Within PBE0-D3(BJ)//ωB97X-D3(BJ), gaseous BClI (name: chloroiodoboron) (remark: not checked against measurements) is found to have a vertical ionization energy of 8.33 eV, a vertical electron affinity EA_v of 0.74 eV, an electron affinity (adiabatic) of 1.51 eV and a vertical detachment energy of the anion of 2.39 eV.

gaseous MoCp(NH2) (name: amido(cyclopentadienyl)molybdenum) was studied in ωB97M-V//ωB97X-D3(BJ) (remark: not checked against measurements), where its vertical ionization energy equals 6.20 eV, its adiabatic ionization potential equals 6.00 eV, its vertical electron affinity EA_v equals 0.25 eV, its electron affinity (adiabatic) equals 0.37 eV and its vertical detachment energy of the anion equals 0.38 eV.

Within r²SCAN-D4//ωB97X-D3(BJ), gaseous MoCl (name: molybdenum monochloride) (remark: not checked against measurements) is found to have a vertical ionization energy of 8.35 eV, an adiabatic ionization potential of 8.31 eV and a vertical electron affinity EA_v of 1.00 eV.

gaseous MnI(CO)4 (name: tetracarbonyliodomanganese) was studied in r²SCAN-D4//ωB97X-D3(BJ) (remark: not checked against measurements; the double hybrid and the other functionals disagree), where its vertical ionization energy equals 8.60 eV.

gaseous MoH(CO)2 (name: dicarbonylhydridomolybdenum) was studied in B2GP-PLYP-D3(BJ)//ωB97X-D3(BJ) (remark: not checked against measurements), where its vertical ionization energy equals 8.00 eV and its vertical electron affinity EA_v equals 1.51 eV.

gaseous ZnCl(OH) (name: chloro(hydroxo)zinc) was studied in r²SCAN-D4//ωB97X-D3(BJ) (remark: not checked against measurements), where its vertical ionization energy equals 10.66 eV, its adiabatic ionization potential equals 10.78 eV, its electron affinity (adiabatic) equals 0.78 eV and its vertical detachment energy of the anion equals 2.22 eV.

gaseous SiMe3(dmae) (name: (2-dimethylaminoethoxy)trimethylsilane) was studied in ωB97M-V//ωB97X-D3(BJ) (remark: not checked against measurements), where its vertical ionization energy equals 8.39 eV and its adiabatic ionization potential equals 7.37 eV.

gaseous CF3SF5 (name: trifluoromethylsulfur pentafluoride) was studied in ωB97M-V//ωB97X-D3(BJ) (remark: probably too low, as the hole spreads too widely), where its vertical ionization energy equals 13.69 eV.